r2SCAN+rVV10 run on SiC:H glass (31 at.% Si, 40 at.% C and 29 at.% H, density 1.736 g/cm³) (remark: a learned potential made the glass) finished: pressure = -2.2 GPa
r2SCAN+rVV10 run on C:H glass (64 at.% C and 36 at.% H, density 2.627 g/cm³) (remark: a learned potential made the glass; the glass is under strong stress) finished: pressure = 29.6 GPa
r2SCAN+rVV10 run on amorphous Si at 2.378 g/cm³ (remark: a learned potential made the glass) finished: pressure = 2.1 GPa
r2SCAN+rVV10 run on SiN:H glass (62 at.% Si, 32 at.% N and 6 at.% H, density 2.383 g/cm³) (remark: a learned potential made the glass) finished: pressure = -3.2 GPa